Computed values

AlEt3 adsorbed on Si(100)-(2×1), with one OH and one H on each dimer, and every OH on the same side of the row, adsorbed as the whole molecule, 0.85 per square nanometre by rev-vdW-DF2//r2SCAN+rVV10 (remark: not checked against measurements; counts from the monomer, though the vapour can be largely dimers) => electronic adsorption energy ΔE_ads, exothermic negative -1.28 eV
CH3C(O)CHO* on Cu(111) by RPBE//rev-vdW-DF2 (remark: the same calculation in rev-vdW-DF2 missed its lab check) => adsorbate binding energy (negative = attractive) 0.18 eV, ΔE_f (vs. CH4(g), H2O(g), H2(g)) 5.52 eV
adsorbed TaF3 species on the N-terminated (10-11) facet of ε-phase TaN by RPBE//rev-vdW-DF2 (remark: the same calculation in rev-vdW-DF2 missed its lab check) => adsorbate binding energy (negative = attractive) -3.72 eV, formation energy (reference species: Ta(s), HF(g), H2(g)) -4.62 eV
MoOCl4 adsorbed on the hydroxylated α-Al2O3 (0001) surface (15.3 bridging OH nm⁻²), adsorbed as the whole molecule, 0.73 per square nanometre by RPBE-D3//r2SCAN+rVV10 (remark: not checked against measurements; a bond of the surface opens) => electronic adsorption energy ΔE_ads, exothermic negative -0.87 eV
AlF3 adsorbed on Al-terminated Al3Ta(110) by rev-vdW-DF2 (remark: this method missed its lab check) => adsorbate binding energy (negative = attractive) -2.39 eV, formation energy (reference species: Al(s), HF(g), H2(g)) -6.11 eV
HfCl4 on the α-cristobalite SiO2(101) facet with 4.9 Si–H bonds per nm², adsorbed as the whole molecule, 0.61 per square nanometre by rev-vdW-DF2//r2SCAN+rVV10 (remark: not checked against measurements) => electronic adsorption energy ΔE_ads, exothermic negative -0.33 eV
Mo(N(CH3)2)4/Mo3Si(110) (Si-terminated) by r2SCAN+rVV10//rev-vdW-DF2 (remark: the same calculation in rev-vdW-DF2 missed its lab check; an adsorbed state has a lower form, perhaps behind a barrier) => adsorbate binding energy (negative = attractive) -1.39 eV, E_form using solid Mo and CH4, NH3 and H2 gases as references 8.85 eV
AlMe2Cl adsorbed on Ge(100)-(2×1), with one SH and one H on each dimer, and every SH on the same side of the row, adsorbed as the whole molecule, 0.78 per square nanometre by ωB97M-V//r2SCAN+rVV10 (remark: not checked against measurements; counts from the monomer, though the vapour can be largely dimers) => electronic adsorption energy ΔE_ads, exothermic negative -0.98 eV
C2H2* on Al/Ni-terminated NiAl(110) precovered with 12.8 Al*/nm², A = 0.94 nm² by rev-vdW-DF2 (remark: this method missed its lab check on clean surfaces) => adsorbate binding energy (negative = attractive) -1.95 eV, ΔE_ads relative to the clean surface (positive = weaker adsorption) 0.20 eV
TaF5 on unpassivated, bare Rh(111), adsorbed as the whole molecule, 1.01 per square nanometre by r2SCAN+rVV10 (remark: this method missed its lab check; counts from the monomer, though the vapour can be largely dimers) => electronic adsorption energy ΔE_ads, exothermic negative -1.17 eV
AlF* on Mo(111) by rev-vdW-DF2 (remark: this method missed its lab check) => adsorbate binding energy (negative = attractive) -3.09 eV, formation energy (reference species: Al(s), HF(g), H2(g)) -3.03 eV
HNMe2 adsorbed on fluorinated monoclinic HfO2(-111), with 18.3 F per nm², coverage 0.76 per nm², intact by rev-vdW-DF2//r2SCAN+rVV10 (remark: not checked against measurements; the surface is metastable, as it has a lower form; a bond of the surface opens) => electronic adsorption energy ΔE_ads, exothermic negative -1.17 eV
TiCl4 on the bare (111) surface of bixbyite Y2O3, adsorbed as the whole molecule, 0.52 per square nanometre by ωB97M-V//r2SCAN+rVV10 (remark: not checked against measurements; at best metastable, as a reacted form is lower in r2SCAN+rVV10) => electronic adsorption energy ΔE_ads, exothermic negative -3.87 eV
Hf(NEtMe)4 adsorbed on hydroxylated monoclinic ZrO2(-111), with 4.5 bridging OH per nm², adsorbed as the whole molecule, 0.75 per square nanometre by r2SCAN+rVV10 (remark: not checked against measurements; at best metastable, as a reacted form is lower in r2SCAN+rVV10; a bond of the surface opens) => electronic adsorption energy ΔE_ads, exothermic negative -2.14 eV
SiMe3(NMe2) adsorbed on hydroxylated anatase TiO2(001), with 4.7 terminal OH per nm², adsorbed as the whole molecule, 0.78 per square nanometre by RPA@PBEsol//r2SCAN+rVV10 (remark: not checked against measurements; the real surface's reconstruction is left out; at best metastable, as a reacted form is lower in r2SCAN+rVV10) => electronic adsorption energy ΔE_ads, exothermic negative -0.82 eV
acetylacetone (enol) adsorbed on a free monolayer of WSe2, coverage 0.66 per nm², intact by HSE06-D3//r2SCAN+rVV10 (remark: not checked against measurements) => electronic adsorption energy ΔE_ads, exothermic negative -0.74 eV
H2 on Ru(0001) in the presence of preadsorbed EtCp (2.5 ligands/nm²), A = 1.59 nm² by optB88-vdW//rev-vdW-DF2 (remark: the same calculation in rev-vdW-DF2 missed its lab check on clean surfaces; an adsorbed state may be short-lived; only a state on top of the layer, and a chemisorbed one may have been missed) => adsorbate binding energy (negative = attractive) -0.14 eV
HfCl4 on GaN(0001) covered by F at three-quarters of a monolayer, counted per top Ga atom, adsorbed as the whole molecule, 0.95 per square nanometre by r2SCAN+rVV10 (remark: not checked against measurements; the slab has an unscreened polarization field; a bond of the surface opens) => electronic adsorption energy ΔE_ads, exothermic negative -3.06 eV
(CH3)3CNH2 adsorbed on tetragonal MoSi2(110) with mixed Mo/Si termination by rev-vdW-DF2 (remark: this method missed its lab check) => adsorbate binding energy (negative = attractive) -1.37 eV, ΔE_f (vs. CH4(g), NH3(g), H2(g)) 1.23 eV
SiHI3 adsorbed on the silicon-terminated (021) face of the C49 polymorph of TiSi2 (a axis shortest, b axis longest) by RPBE//rev-vdW-DF2 (remark: the same calculation in rev-vdW-DF2 missed its lab check) => adsorbate binding energy (negative = attractive) 0.42 eV, ΔE_f (vs. HI(g), SiH4(g), H2(g)) -1.38 eV
CoCp(CO)2 adsorbed on bare W(110), adsorbed as the whole molecule, 0.88 per square nanometre by vdW-DF2 (remark: the same calculation in r2SCAN+rVV10 missed its lab check; at best metastable, as a reacted form is lower in r2SCAN+rVV10) => electronic adsorption energy ΔE_ads, exothermic negative -2.02 eV
bare m-WO3(001) with adsorbed MoF6, adsorbed as the whole molecule, 0.92 per square nanometre by HSE06-D3//r2SCAN+rVV10 (remark: not checked against measurements) => electronic adsorption energy ΔE_ads, exothermic negative -0.68 eV
Al(CH3)3 adsorbed on Al/Sc-terminated Al3Sc(111) by RPBE//rev-vdW-DF2 (remark: the same calculation in rev-vdW-DF2 missed its lab check) => adsorbate binding energy (negative = attractive) -0.20 eV, formation energy (reference species: Al(s), CH4(g), H2(g)) 1.91 eV
SiMe3(OMe) adsorbed on amorphous Si3N4 with 4.3 NH2 and 4.3 NH per nm², adsorbed as the whole molecule, 0.86 per square nanometre by RPBE-D3//r2SCAN+rVV10 (remark: not checked against measurements; one small patch, and a learned potential made the glass; the surface is metastable, as it has a lower form) => electronic adsorption energy ΔE_ads, exothermic negative -0.70 eV
CH2CCHCCH* on Si-terminated PtSi(011) (setting with b < a < c) by RPBE//rev-vdW-DF2 (remark: the same calculation in rev-vdW-DF2 missed its lab check) => adsorbate binding energy (negative = attractive) -2.44 eV, formation energy relative to CH4(g) and H2(g) 7.20 eV
SiF2I2 on Si-terminated NiSi2(111) by rev-vdW-DF2 (remark: this method missed its lab check) => adsorbate binding energy (negative = attractive) -0.49 eV, formation energy relative to HF(g), SiH4(g), HI(g) and H2(g) -4.25 eV
cyclo[C(CH2CH3)CH2CH2CH2CH](ads) on Co(0001) by rev-vdW-DF2 (remark: this method missed its lab check) => adsorbate binding energy (negative = attractive) -1.12 eV, formation energy relative to CH4(g) and H2(g) 4.76 eV
Mo(C6H6)2 adsorbed on TiN(111), with a full layer of NH in the places of the next N, coverage 1.08 per nm², intact by rev-vdW-DF2 (remark: not checked against measurements; an idealized termination) => electronic adsorption energy ΔE_ads, exothermic negative -0.54 eV
CO2 adsorbed on Si-terminated tetragonal WSi2(112) by optB88-vdW//rev-vdW-DF2 (remark: the same calculation in rev-vdW-DF2 missed its lab check) => adsorbate binding energy (negative = attractive) -0.96 eV, ΔE_f (vs. H2O(g), CH4(g), H2(g)) 0.91 eV
AlMe2Cl adsorbed on hydroxylated hexagonal La2O3(0001), with 10.0 OH per nm², adsorbed as the whole molecule, 0.83 per square nanometre by RPA@PBEsol//r2SCAN+rVV10 (remark: not checked against measurements; one of several forms of this termination; counts from the monomer, though the vapour can be largely dimers; the surface is metastable, as it has a lower form) => electronic adsorption energy ΔE_ads, exothermic negative -2.57 eV
clean InAs(110) with adsorbed HCl, adsorbed as the whole molecule, 0.64 per square nanometre by RPBE-D3//r2SCAN+rVV10 (remark: the same calculation in r2SCAN+rVV10 missed its lab check) => electronic adsorption energy ΔE_ads, exothermic negative -0.44 eV
Al(CH3CH(CH2)CH3)3 adsorbed on Al-terminated θ-CuAl2(001) by optB88-vdW//rev-vdW-DF2 (remark: the same calculation in rev-vdW-DF2 missed its lab check; some starts fell apart, so it may be short-lived) => adsorbate binding energy (negative = attractive) -1.46 eV, formation energy (reference species: Al(s), CH4(g), H2(g)) 6.12 eV